Calculated properties

Crystal	Symmetry	Case	Theory	Remark	Result
ordered Hg₀.₄Mg₀.₆S₀.₆Te₀.₄	R3m	-	MACE-MPA-0 (machine-learned potential)	-	GH 13.64 GPa; Young's modulus (Voigt–Reuss–Hill average) 36.87 GPa; elastic tensor component C11 59.27 GPa; elastic tensor component C12 32.64 GPa; elastic tensor component C13 29.44 GPa; elastic tensor component C33 71.79 GPa
HfV₃C₄	Pm3̄m	-	LDA	-	longitudinal sound velocity vl (polycrystalline) 8.475 km s⁻¹; polycrystalline transverse sound velocity 5.114 km s⁻¹; elastic Debye temperature θD 796.4 K
HfSnS₄	P3m1	[11̄00] axis strained uniaxially by +4.5%	rev-vdW-DF2	-	calculated VBM–CBM gap 0.8 eV
In₂GaN₂As	P3m1	-	vdW-DF-C09	-	V/N 18 A^3/atom
LaBiO₄	C2/c	-	DD-r2SCANH	-	calculated min. direct gap 3.028 eV
AuInAg₂	P4/mmm	-	MS2	-	V/N 18 A^3/atom
Ru₇Al	Fm3̄m	-	rMS-RPBEl	-	V/N 14 A^3/atom
V₂Pd	Fd3̄m	-	r2SCAN	doubtful	ρ(300 K) 74 μΩ cm
CaLa₂AuAl₃Ge₂	Amm2	-	PBEsol	-	density of states within about 0.2 eV of the Fermi energy 0.444 states/eV per atom; GH 40.63 GPa; Young's modulus (Voigt–Reuss–Hill average) 102.7 GPa; ν (Hill average) 0.264; longitudinal sound velocity vl (polycrystalline) 4.497 km s⁻¹; polycrystalline transverse sound velocity 2.547 km s⁻¹
ordered Cd₀.₂₅Hg₀.₇₅S₀.₇₅Te₀.₂₅	Pmn2₁	-	Stillinger-Weber (force field)	without LO-TO splitting	highest phonon wavenumber at q = 0 (without LO–TO splitting) 353 cm^-1
HfAuCu4	F-43m	at 2 GPa	r2SCAN+SOC	-	density of states within about 0.2 eV of the Fermi energy 0.500 states/eV per atom
Ag₂CdSiSeTe₃	Cm	-	r2SCAN	-	minimum optical phonon frequency ω_min at the Γ point (imaginary modes negative) 27.72 cm^-1